Simulation summary

formula & symmetry & system & theory & result \\
\hline
Ti-Co-Ni compound Ti4Co5Ni & P4/mmm, tetragonal & +2.4% uniaxial strain along [100] & PBE & lattice constant c 13.94 Å; density 7.161 g/cm³; mean distance to the nearest neighbour 2.522 Å; shortest distance from Co to its first shell of neighbours 2.476 Å; longest distance from Co to its first shell of neighbours 3.074 Å; mean transverse strain -1.473 % \\
ScGaN2 & P3m1 & - & PBE & calculated band gap 2.0 eV \\
Ba2LaCu2TlO7 & Pmm2, orthorhombic & +1% uniaxial strain along [001], other dimensions held & MACE-MPA-0 (machine-learned potential) & energy relative to the unstrained cell 0.743 meV/atom; uniaxial stress, positive in tension 1.553 GPa \\
PbZrO3 & P4mm & - & SevenNet-l3i5 (machine-learned potential) & energy relative to the Pm-3m structure -45.74 meV/atom \\